PBEsol+D3(BJ) run on GeC (space group P3m1) finished: electron band mass = 0.42 m₀